Simulation summary

Task: estimate the r²SCAN result for Ba2NiAl (R3m) (on the lattice of Ba2IrAl).
Answer: computed bandgap 0.00 eV